DFT results

m-HfO$_2$($\bar{1}$11), bare before treatment, with S on O sites at 3.1 nm⁻², recoil ejection of HfS from the surface, outward-normal kick to the whole HfS group incl. shared ligands, 4 Hf-O, 1 Hf-S and 1 S-Hf bonds to the surface, Hf 1.48 Å below the highest atom, 1.31 nm² cell, 0 K, one trajectory, 17.27 eV recoil, departing fragment = kicked atoms plus ligands that stayed on them, minus any that broke away / r2SCAN molecular dynamics (remark: may be off, as the trajectory didn't conserve energy well) / E$_{kin}$,n of the outgoing fragment at 140.83 fs: 1.62 eV / E$_{kin}$,n of the outgoing fragment at 182.83 fs: 1.12 eV / E$_{kin}$,n of the outgoing fragment at 245.82 fs: 0.80 eV / E$_{kin}$,n of the outgoing fragment at 314.82 fs: 0.69 eV